Computed values

At the MGGAC level, ScCr2AlO6 in R3 (remark: doubtful) shows a hole effective mass mh* harmonically averaged over directions of 4.063 mₑ.
At the GGA-PBEsol level, corundum-type Mg4Ta2O9 (under biaxial strain of -1.5% in the (0001) plane) (remark: doubtful) shows a hole effective mass mh* harmonically averaged over directions of 1.198 mₑ.
At the r2SCAN+D3(BJ) level, beta-KrF2 in P42/mnm shows a hole effective mass mh* harmonically averaged over directions of 2.161 mₑ.
According to r²SCAN, Ge2Bi2Te5 in P1 (61% unlike-species pairs, P1 ordering) (remark: doubtful) has a hole effective mass mh* harmonically averaged over directions of 0.209 mₑ.
At the AM05 level, hexagonal zinc telluride in P63mc (under biaxial strain of -1.5% in the (11-20) plane) shows a hole effective mass mh* harmonically averaged over directions of 0.236 mₑ. Experimentally, unstrained ZnTe (zincblende, F-43m) has a hole mass of 0.6 m_e.
At the r2SCAN+D3(BJ) level, CClN in I4mm (remark: doubtful) shows a hole effective mass mh* harmonically averaged over directions of 1.677 mₑ.
According to LDA, PbCd2SeTe2 in P3m1 (at a pressure of 1 GPa) has a hole effective mass mh* harmonically averaged over directions of 0.279 mₑ.
According to r²SCAN, SrPbCr2O8 in I-4m2 has a hole effective mass mh* harmonically averaged over directions of 1.984 mₑ, a G_VRH of 17.58 GPa, a Young's modulus (Voigt–Reuss–Hill average) of 48.49 GPa, an elastic constant C11 of 116.5 GPa and an elastic constant C12 of 18.94 GPa.